| Compound | Symmetry | Case | Functional | Remark | Result |
|---|---|---|---|---|---|
| hexagonal lanthanum(III) oxide | P-3m1 | F at the O position (FO), charge 0, spin 1/2, on the O site with 6 La at a mean 2.73 Å, about C3v symmetry, nucleus: O with 4 La at 2.33 to 2.46 Å, 2.46 Å from the atom with the most spin, mean of 3 alike | r²SCAN on HSE06 geometries | this charge is never the stable one; the defect's images may have set the spin's place | net spin on the atom (in its Voronoi cell) 0.060 electrons |
| interstitial H near the interface of Si4O5N2 on Si(001) | - | 4.3 Å into the amorphous Si4O5N2 from interface 1, bonded to 1 N at charge +1, bonded to 1 Si at charge -1 | r2SCAN meta-GGA | one site in one model; one charge is only metastable; the same calculation in HSE06 missed its lab check | transition level above valence band of Si (+1/0) 1.31 eV; transition level above valence band of Si (0/-1) -0.64 eV |
| bare AlN(10-10) | - | surface Al atom (bonded to 3 N, and to O of the adsorbate; 0.1 Å below the adsorbate-free surface's top heavy atom) beside intact adsorbed iPrOH, coverage 1.08 per nm² | r²SCAN ΔSCF on r²SCAN+rVV10 geometries | its lab check passed, but had no case like this; its calibration, in a metal, may not carry over; at best metastable, as a reacted form is lower | core-level Al 2p3/2 binding energy (from the vacuum level of the adsorbate-free surface, calibrated to one measured line) 78.12 eV |
| a-InGaZnO (In:Ga:Zn = 5:1:3) | - | In atom (neighbours O at 2.07, 2.10, 2.15, 2.16 and 2.17 Å; nearest metal Zn at 2.97 Å; 5.2 Å from the defect) at an O vacancy (charge +1; the missing O was bonded to 2 In and 2 Zn; nearest metals Zn at 2.0 Å, Zn at 2.0 Å, In at 2.5 Å, In at 2.7 Å and Zn at 2.8 Å) | r2SCAN meta-GGA | not checked against measurements; a learned potential made the glass; it may ionize in a larger cell; this method's Ga and In couplings were 30 to 70% too small in two measured radicals; the isotropic part lacks core polarization; this form is never the stable one in HSE06 | isotropic ¹¹⁵In hyperfine coupling 102 MHz; principal ¹¹⁵In hyperfine value (smallest in size) 100 MHz; principal ¹¹⁵In hyperfine value (middle in size) 100 MHz; principal ¹¹⁵In hyperfine value (largest in size) 107 MHz |
| the gas-phase reaction GeCl3(NHiPr) → GeHCl3 + HN=CMe2 | - | - | r²SCAN-D4//PBE0-D3(BJ) | not checked against measurements | activation enthalpy at 298 K (one step) 241.1 kJ/mol |
| a-InGaZnO (In:Ga:Zn = 3:2:1) | - | Ga atom (bonded to 4 O; 2.61 Å from the defect) at an O vacancy (charge 0; the missing O was bonded to 2 In and 1 Ga; nearest metals In at 1.8 Å, In at 2.3 Å, Ga at 2.6 Å, Ga at 3.0 Å and Ga at 3.3 Å) | r2SCAN meta-GGA | such values missed their lab check; a learned potential made the glass; it may ionize in a larger cell | quadrupole coupling C_Q of ⁷¹Ga 23.8 MHz; field-gradient asymmetry η 0.60 |
| Rh (metallic rhodium) | Fm-3m | substitutional Ru atom (RuRh) | r2SCAN meta-GGA | the same calculation in PBEsol missed its lab check | isotropic principal value of the elastic dipole (positive if it expands the crystal) -0.4 eV |
| gaseous Ga(SMe)3⁺ | - | doublet, cation of: tris(methanethiolato)gallium | ωB97X-D3(BJ) | - | Hirshfeld charge on the Ga atom 0.43 e; least positive Hirshfeld charge on one methanethiolato ligand 0.04 e; most positive Hirshfeld charge on one methanethiolato ligand 0.48 e; Hirshfeld spin population on the Ga atom 0.02; lowest Hirshfeld spin population on one methanethiolato ligand 0.02; highest Hirshfeld spin population on one methanethiolato ligand 0.95 |
| uncovered (111) face of aluminum | - | Cl atom (bonded to B, and to Al of the surface; one of 2 alike) of intact adsorbed BCl3, adsorbed at a surface density of 0.91 × 10¹⁴ per cm² | r²SCAN on r²SCAN+rVV10 geometries | - | Bader charge of Cl (ground state) -0.77 e; Bader charge of Cl (with the core hole, counting its charge) -0.12 e; adsorbate's gain of Bader electrons with the core hole (which overstates the charge transfer) 0.46 |
| F-doped silicon oxide (SiOF) with 7 at.% F (amorphous Si36F8O68 model) | - | reaction Si-F + HF → Si-F + HF of one molecule with one Si-F bond, r(Si–F) = 1.59 Å, one bond selected for low E_product, attacked Si CN = 1 (F) + 3 (O), leaving F CN = 1 (Si) | transition-state theory on r²SCAN+rVV10 | not checked against measurements; the glass is a bond-switching model; may be several orders of magnitude too high; no tunnelling or back reaction | log10 of the rate constant in s⁻¹ (once the molecule is beside the bond, 25 °C) -14.2; log10 of the rate per bond in s⁻¹ (in equilibrium with the gas at 1 bar, 25 °C) -14.3 |
| a-SiO2 with CH3 bonded to surface Si at 4.1 groups/nm² | - | F atom (bonded to Si of the surface) of reacted atomic F (bonded to the surface, from which CH3 came loose), adsorbed at a surface density of 0.69 × 10¹⁴ per cm² | HSE06 ΔSCF on r²SCAN+rVV10 geometries | not checked against measurements; one small patch, and a learned potential made the glass; other products may be lower | core-level F 1s binding-energy shift (relative to F bonded to H in gaseous HF) -2.47 eV |
| silicon-rich a-SiN:H ([H] = 13 at.%, cell composition Si52N56H16) | - | reaction Si-Si + H2O → Si-OH + H-Si of one molecule with one Si-Si bond, representative site, bond length 2.5 Å, first shell of attacked Si: 3 N + 1 Si, first shell of leaving Si: 3 N + 1 Si at 81°, 109°, 133° to the bond | r²SCAN+rVV10 | the glass is a bond-switching model | zero-point correction to the energy of the molecule beside the bond before it reacts (relative to the free gas and the empty glass) 0.08 eV |